Calculated properties

Formula  Symmetry  System  Functional  Remark  Result
Al3Ta(110) slab with one Ti atom substituted at the Ta site 1.3 Å below its Al-terminated surface  -  -  RPBE on rescaled rev-vdW-DF2 geometries  the same calculation in rev-vdW-DF2 missed its lab check on pure metals  formation energy of substitutional Ti on the Ta site (referenced to the elemental solids) -0.36 eV; energy of the impurity at this site relative to the same kind of site 4.0 Å deep (negative means more stable here) -0.07 eV
reaction H2O + SiH2(OH)(SbH2) → SiH2(OH)2 + SbH3 in aqueous solution  -  pure water as a continuum only, non-dissociated solutes at 1 mol/L  ωB97M-V/C-PCM//B3LYP-D4  checked against only a few measurements  free energy of reaction ΔG_r (T = 25 °C) -90.2 kJ/mol
substitution step from [TaO(OH)4(H2O)]⁻ to [TaF(OH)5]⁻ in water (HF consumed, H2O released)  -  -  ωB97M-V/SMD//B3LYP-D4 with no outer waters  not checked against measurements, and ωB97M-V/SMD's mean absolute error on binding constants is 8.1 log units  common logarithm of the reaction equilibrium constant at 25 °C 12.0; Δ_rG⦵(25 °C) -68.2 kJ/mol
LaRuSi3  I4mm  r2SCAN structure  r2SCAN  -  average carrier speed at the Fermi level 6.33 ×10⁵ m/s
hydroxylated α-cristobalite SiO2(101) (single silanols, 4.9 OH/nm²)  -  Si atom (in C3H9OSi; bonded to O and 2 C, and to O of the surface) of the adsorbed product of the step O-SiMe3* + H2O2 → O-SiMe2(OMe)* + H2O (earlier: SiMe3(NMe2) binds at O-H and loses NMe2 as HNMe2), coverage 0.61 × 10¹⁴ cm⁻²  PBEsol ΔSCF on r2SCAN+rVV10 geometries  not checked against measurements; the product may have lower forms  Si 2p3/2 core-level shift (CLS) referenced to Si with one N and 3 C neighbors in the free SiMe3(NMe2) molecule 1.36 eV
gaseous RhCl(CO)3  -  name: tricarbonylchlororhodium  PBE0-D3(BJ)//ωB97X-D3(BJ)  not checked against measurements  vertical IP 9.24 eV; adiabatic ionization potential 9.08 eV; vertical EA 1.23 eV; adiabatic electron affinity 1.64 eV; first VDE of the corresponding monoanion 2.55 eV
gas-phase dissociative electron attachment e⁻ + AlHEt2 → AlEt2 + H⁻  -  -  B2GP-PLYP-D3(BJ)//ωB97X-D3(BJ)  not checked against measurements  0 K thermochemical threshold energy 3.00 eV
the reaction Cu(CF3C(O)CC(CF3)O)(hfac)* → Cu(hfac)* + CF3C(O)CC(CF3)O* on Cu(111)  -  hfac: hexafluoroacetylacetonate  rev-vdW-DF2  this method puts whole depositions too far uphill  reaction energy for separately adsorbed reactants and products 0.06 eV
bare Ir(111)  -  I atom (in I2Ti; bonded to Ti, and to Ir of the surface; one of 2 alike) of reacted TiI4 (split into I2Ti (on Ir) and 2 × I (on Ir)), coverage 0.98 per nm²  PBEsol ΔSCF on r2SCAN+rVV10 geometries  its lab check passed, but had no case like this; other products may be lower  binding energy E_b of the iodine 3d5/2 level with respect to the Fermi energy after calibration to one experimental line 619.54 eV
monoclinic zirconia  P21/c  O monovacancy (V_O), on O bonded to 3 Zr at 2.09 Å on average, magnetization 1 μB per cell at charge +1 and 0 μB per cell at charge 0, not the lowest-energy form at charge 0  DD-r2SCAN + one-dimensional multiphonon theory with HSE06 coupling  other routes probably dominate; such values missed their lab check badly, and real capture can be far faster  direct MPE electron capture cross section at 300 K (initial charge +1) 1e-15 cm²
a-InGaZnO (In:Ga:Zn = 10:1:1)  -  O atom (bonded to 2 In and 1 Ga; 3.04 Å from the defect) at interstitial H (charge +1; as a hydroxyl; nearest metals In at 2.5 Å, In at 2.6 Å, In at 2.8 Å, In at 2.9 Å and In at 2.9 Å)  r2SCAN  such values missed their lab check; a learned potential made the glass; the structure isn't a minimum in HSE06; includes a lasting rearrangement of the glass  C_Q(¹⁷O) 3.69 MHz; η_Q 0.57
gas-phase reaction Si(NEt2)(OMe)3 → Si(NHEt)(OMe)3 + C2H4  -  -  ωB97M-V//PBE0-D3(BJ)  not checked against measurements  ΔH‡ (298 K), one step 285.0 kJ/mol; ΔG^‡ for one step at 298 K, 1 bar 287 kJ/mol; ΔG^‡ for one step at 500 K, 1 bar 288 kJ/mol; ΔG^‡ for one step at 700 K, 1 bar 288 kJ/mol
Si(100)-(2×1), with one H on each dimer atom  -  O atom (in C3H6O2; bonded to H and C) of reacted EtCOOH (inserted into a surface Si-Si bond), coverage 0.85 per nm²  r2SCAN on r2SCAN+rVV10 geometries  other products may be lower  ground-state partial charge on O from Bader analysis -1.19 e; Q_Bader of O (final state, incl. core-hole charge) -0.72 e; adsorbate's uptake of Bader electrons in response to core ionisation (overstates the charge transfer) 0.23
gas-phase dissociative electron attachment e⁻ + AlMe3(NCMe) → AlMe3⁻ + MeCN  -  NCMe: acetonitrile  CCSD(T)//ωB97X-D3(BJ)  not checked against measurements  0 K thermochemical threshold energy 0.76 eV
gaseous Ni(CH3)Cl  -  -  PBE0-D3(BJ)//ωB97X-D3(BJ)  the singlet is spin-contaminated, so the true gap may be twice this  relative energy of the singlet (triplet taken as zero) 41.9 kJ/mol
AlB2-type scandium diboride  -  -  RPBE  not checked against measurements  e-ph coupling constant 0.305; transport electron-phonon coupling constant λ_tr along a 0.351; λ_tr,c 0.355; logarithmically averaged phonon energy ħω_log 52.5 meV